## Ni<sub>15</sub>ZnSi<sub>8</sub>O<sub>32</sub> (C2/m, No. 12)
r2SCAN+U results
shear modulus: 108 GPa
Young's modulus: 280 GPa

## BeNaSb (P6<sub>3</sub>/mmc, No. 194)
r²SCAN results
bulk modulus: 37 GPa

## indium bismuthide (P4/nmm, No. 129)
r2SCAN+rVV10 results
shear modulus: 17 GPa
Young's modulus: 45 GPa

## VY<sub>15</sub>Se<sub>16</sub>S<sub>16</sub> (P1, No. 1)
r²SCAN results
remark: the magnetic order is undecided
largest atomic moment: 1.76 μB
magnetisation: 0.02 T
lead of parallel spins over the best other order: 0.0 meV per magnetic atom